First-principles data

In the lab, Fe0.5Ni0.5 (alloy, Fm-3m) shows a saturation moment per atom of 1.56 μB (single crystal, 300 K, disordered, volume magnetization).
Task: estimate the PBEsol result for L10 NiFe (P4/mmm).
Answer: net moment 1.60 μB/atom

Task: estimate the PBE result for Ag2Cl6Re (R-3).
Answer: net moment 0.33 μB/atom

Q: What does WC give for the (001) surface of CoFe2MnNi2 (P2/m) (12.2 Å thick film)?
A: The net moment is 2.03 μB/atom.

Task: estimate the LDA result for AlMnNiSi (F-43m).
Answer: net moment 0.05 μB/atom

Task: estimate the LDA result for the (110) surface of B2 CoFe (Pm-3m) (15.8 Å film).
Answer: net moment 2.20 μB/atom

Task: estimate the PBEsol result for a (111) film of NiSi2 (about 12 Å thick, with V for the outermost Si).
Answer: net moment 0.25 μB/atom

Task: estimate the r2SCAN result for BaEuO2 (P4/mmm).
Answer: net moment 1.75 μB/atom

Q: What does PBEsol give for a (001) film of Co (about 9 Å thick, with Ru for the outermost Co)?
A: The net moment is 0.86 μB/atom.

Q: What does PBEsol give for a two-dimensional crystal of Br3Cl2Cr2I?
A: The net moment is 0.75 μB/atom.

Task: estimate the PW91 result for the (110) surface of CoFe3 (P4/mmm) (5.9 Å thick film).
Answer: net moment 2.44 μB/atom

Task: estimate the r2SCAN result for the (11-20) surface of NaCrSe2 (R-3m) (3.7 Å film).
Answer: net moment 0.75 μB/atom

Task: estimate the rev-vdW-DF2 result for a sheet of 1T-CrTe2 (P-3m1) (2 layers).
Answer: net moment 0.82 μB/atom

Q: What does AM05 give for O4TiV (Pnc2)?
A: The net moment is 0.17 μB/atom.

Q: What does PBEsol give for orthorhombic MnCoSi (Pnma)?
A: The net moment is 1.07 μB/atom.

Q: What does MS2 give for a two-dimensional crystal of HfSe6VZr?
A: The net moment is 0.14 μB/atom.

Task: estimate the PBEsol result for the (11-20) surface of iron platinum (R-3m) (8.1 Å thick film).
Answer: net moment 1.68 μB/atom